First-principles data

formula; system; theory; remark; result
amorphous In-Ga-Zn oxide (In:Ga:Zn = 3:2:1); "In atom (bonded to 6 O; 3.95 Å from the defect) at an O vacancy holding two H (charge 0; as two H on metals; the missing O was bonded to 1 In and 2 Ga; nearest metals Ga at 2.1 Å, In at 2.1 Å, Ga at 2.4 Å, Ga at 3.2 Å and In at 3.7 Å)"; LAK on r2SCAN geometries; "such values missed their lab check, which had only other elements; a learned potential made the glass"; indium-115 quadrupolar coupling C_Q 122 MHz
amorphous oxide with a metal composition of In:Ga:Zn = 3:1:1; In atom (bonded to 5 O at 2.11 to 2.26 Å), non-defective cell, melt-quench realization 6; HSE06 on r2SCAN geometries; "such values missed their lab check, which had only other elements; a learned potential made the glass"; indium-115 quadrupolar coupling C_Q 346 MHz
a-InZnO (In:Zn = 2:1); "In atom (bonded to 6 O; to 5 O without the defect; 2.96 Å from the defect) at an O vacancy holding two H (charge +2; as one H on metal and a hydroxyl; the missing O was bonded to 2 In and 2 Zn; nearest metals Zn at 2.2 Å, In at 2.2 Å, Zn at 2.3 Å, In at 2.6 Å and In at 2.9 Å)"; LAK on r2SCAN geometries; "such values missed their lab check, which had only other elements; a learned potential made the glass; includes a lasting rearrangement of the glass"; indium-115 quadrupolar coupling C_Q 378 MHz
amorphous oxide with a metal composition of In:Ga:Zn = 3:1:2; "In atom (bonded to 5 O; to 6 O without the defect; 3.72 Å from the defect) at an O vacancy with one H 2.0 Å away (charge -1; as H on metal; the missing O was bonded to 3 In; the metals nearest to the vacant site are In at 1.7 Å, In at 1.7 Å, In at 2.2 Å, Ga at 3.6 Å and Ga at 3.6 Å)"; HSE06 on r2SCAN geometries; "such values missed their lab check, which had only other elements; a learned potential made the glass; metals trap two of the electrons, and in HSE06 such forms are almost never as stable as charge +1"; indium-115 quadrupolar coupling C_Q -351 MHz
amorphous In-Ga oxide (In:Ga = 1:1); In atom (bonded to 5 O at 2.05 to 2.37 Å) (the higher in coupling of 2 such), defect-free, quenched sample 8; HSE06 on r2SCAN geometries; "such values missed their lab check, which had only other elements; a learned potential made the glass"; indium-115 quadrupolar coupling C_Q 356 MHz
amorphous In-Zn oxide (In:Zn = 1:2); In atom (bonded to 6 O at 2.07 to 2.47 Å), defect-free, quenched sample 3; HSE06 on r2SCAN geometries; "such values missed their lab check, which had only other elements; a learned potential made the glass"; indium-115 quadrupolar coupling C_Q 361 MHz
a-InGaO (In:Ga = 1:5); "In atom (bonded to 6 O; 3.42 Å from the defect) (the lower in coupling of 2 such) at interstitial H (charge -1; as H on metal; nearest metals Ga at 1.6 Å, Ga at 2.9 Å, In at 3.4 Å, In at 3.4 Å and Ga at 3.5 Å)"; HSE06 on r2SCAN geometries; "such values missed their lab check, which had only other elements; a learned potential made the glass; usually not the lowest form at this charge"; indium-115 quadrupolar coupling C_Q -237 MHz
amorphous oxide with a metal composition of In:Ga:Zn = 1:4:1; "In atom (bonded to 5 O; 3.76 Å from the defect) at interstitial H (charge -1; as H on metal; nearest metals Ga at 1.7 Å, Ga at 1.8 Å, Ga at 2.7 Å, Ga at 2.9 Å and Zn at 3.2 Å)"; r2SCAN; "such values missed their lab check, which had only other elements; a learned potential made the glass; usually not the lowest form at this charge"; "indium-115 quadrupolar coupling C_Q -290 MHz; EFG tensor asymmetry 0.53"
amorphous oxide with a metal composition of In:Ga:Zn = 1:1:2; "In atom (bonded to 4 O; 3.97 Å from the defect) at an O vacancy (charge 0; the missing O was bonded to 2 In and 1 Ga; nearest metals Ga at 1.5 Å, In at 1.7 Å, In at 2.2 Å, Ga at 3.3 Å and Ga at 3.5 Å)"; LAK on r2SCAN geometries; "such values missed their lab check, which had only other elements; a learned potential made the glass"; indium-115 quadrupolar coupling C_Q 269 MHz
amorphous In-Zn oxide (In:Zn = 1:1); "In atom (with a share of the trapped electrons; neighbours O at 2.07, 2.12 and 2.35 Å; nearest metal Zn at 2.63 Å; 3.38 Å from the defect) at interstitial H (charge -1; as a hydroxyl; nearest metals Zn at 2.4 Å, Zn at 2.5 Å, Zn at 2.6 Å, Zn at 2.8 Å and In at 3.3 Å)"; HSE06 on r2SCAN geometries; "such values missed their lab check, which had only other elements; a learned potential made the glass; it may ionize in a larger cell; metals trap two of the electrons, and in HSE06 such forms are almost never as stable as charge +1; the sign means little, as η is near 1"; "indium-115 quadrupolar coupling C_Q -397 MHz; EFG tensor asymmetry 0.83"
amorphous oxide with a metal composition of In:Ga:Zn = 5:1:6; "In atom (bonded to 5 O; 3.73 Å from the defect) at an O vacancy holding one H (charge +1; as H on metal; the missing O was bonded to 2 In and 2 Zn; nearest metals Zn at 2.0 Å, In at 2.1 Å, In at 2.1 Å, Ga at 3.7 Å and Ga at 3.7 Å)"; r2SCAN; "such values missed their lab check, which had only other elements; a learned potential made the glass; includes a lasting rearrangement of the glass"; "indium-115 quadrupolar coupling C_Q -67 MHz; EFG tensor asymmetry 0.71"
amorphous In-Ga-Zn oxide (In:Ga:Zn = 10:1:1); In atom (bonded to 6 O at 2.04 to 2.35 Å), defect-free, quenched sample 6; HSE06 on r2SCAN geometries; "such values missed their lab check, which had only other elements; a learned potential made the glass; the sign means little, as η is near 1"; indium-115 quadrupolar coupling C_Q 283 MHz
a-InZnO (In:Zn = 5:1); In atom (bonded to 6 O at 2.15 to 2.33 Å), non-defective cell, melt-quench realization 6; r2SCAN; "such values missed their lab check, which had only other elements; a learned potential made the glass"; "indium-115 quadrupolar coupling C_Q 91 MHz; EFG tensor asymmetry 0.71"
amorphous oxide with a metal composition of In:Ga:Zn = 1:1:4; "In atom (bonded to 5 O; to 6 O without the defect; 3.41 Å from the defect) at interstitial H (charge -1; as a hydroxyl; nearest metals Zn at 2.4 Å, Ga at 2.6 Å, Zn at 2.6 Å, Ga at 2.7 Å and Zn at 2.8 Å)"; HSE06 on r2SCAN geometries; "such values missed their lab check, which had only other elements; a learned potential made the glass; the structure isn't a minimum in HSE06; it may ionize in a larger cell; metals trap two of the electrons, and in HSE06 such forms are almost never as stable as charge +1; includes a lasting rearrangement of the glass; the sign means little, as η is near 1"; indium-115 quadrupolar coupling C_Q 271 MHz
a-InGaZnO4; "In atom (bonded to 4 O; 3.89 Å from the defect) at an O vacancy holding one H (charge -1; as H on metal; the missing O was bonded to 3 In and 1 Zn; nearest metals In at 1.7 Å, Zn at 1.7 Å, In at 2.1 Å, In at 2.5 Å and Ga at 3.6 Å)"; r2SCAN; "such values missed their lab check, which had only other elements; a learned potential made the glass; it may ionize in a larger cell; metals trap two of the electrons, and in HSE06 such forms are almost never as stable as charge +1"; "indium-115 quadrupolar coupling C_Q 188 MHz; EFG tensor asymmetry 0.29"
a-InGaO (In:Ga = 3:1); In atom (bonded to 4 O at 2.05 to 2.15 Å), non-defective cell, melt-quench realization 8; HSE06 on r2SCAN geometries; "such values missed their lab check, which had only other elements; a learned potential made the glass"; indium-115 quadrupolar coupling C_Q 232 MHz
amorphous oxide with a metal composition of In:Ga:Zn = 1:3:2; "In atom (bonded to 4 O; 2.91 Å from the defect) at interstitial H (charge -1; as H on metal; nearest metals Ga at 1.8 Å, Zn at 1.8 Å, Zn at 2.8 Å, In at 2.9 Å and Ga at 3.1 Å)"; LAK on r2SCAN geometries; "such values missed their lab check, which had only other elements; a learned potential made the glass; usually not the lowest form at this charge"; indium-115 quadrupolar coupling C_Q -212 MHz
a-In2O3; "In atom (bonded to 6 O; 2.72 Å from the defect) at interstitial H (charge +1; as a hydroxyl; nearest metals In at 2.5 Å, In at 2.6 Å, In at 2.7 Å, In at 2.8 Å and In at 3.0 Å)"; LAK on r2SCAN geometries; "such values missed their lab check, which had only other elements; a learned potential made the glass"; indium-115 quadrupolar coupling C_Q -172 MHz
amorphous oxide with a metal composition of In:Ga:Zn = 2:3:1; In atom (bonded to 5 O at 2.08 to 2.27 Å), non-defective cell, melt-quench realization 7; r2SCAN; "such values missed their lab check, which had only other elements; a learned potential made the glass"; "indium-115 quadrupolar coupling C_Q 320 MHz; EFG tensor asymmetry 0.63"
a-InGaO (In:Ga = 2:1); In atom (bonded to 6 O at 2.05 to 2.32 Å), non-defective cell, melt-quench realization 6; r2SCAN; "such values missed their lab check, which had only other elements; a learned potential made the glass; the sign means little, as η is near 1"; "indium-115 quadrupolar coupling C_Q 287 MHz; EFG tensor asymmetry 0.95"
amorphous In-Ga-Zn oxide (In:Ga:Zn = 4:2:3); "In atom (bonded to 5 O and 1 H; to 5 O without the defect; 2.05 Å from the defect) at an O vacancy with one H 3.5 Å away (charge -1; as H on metal; the missing O was bonded to 3 In and 1 Zn; the metals nearest to the vacant site are In at 1.9 Å, In at 2.2 Å, In at 2.2 Å, In at 2.4 Å and Zn at 2.9 Å)"; r2SCAN; "such values missed their lab check, which had only other elements; a learned potential made the glass; it may ionize in a larger cell; metals trap two of the electrons, and in HSE06 such forms are almost never as stable as charge +1"; "indium-115 quadrupolar coupling C_Q 269 MHz; EFG tensor asymmetry 0.43"
amorphous In-Ga oxide (In:Ga = 1:2); In atom (bonded to 6 O at 2.05 to 2.30 Å), defect-free, quenched sample 6; r2SCAN; "such values missed their lab check, which had only other elements; a learned potential made the glass"; "indium-115 quadrupolar coupling C_Q -201 MHz; EFG tensor asymmetry 0.24"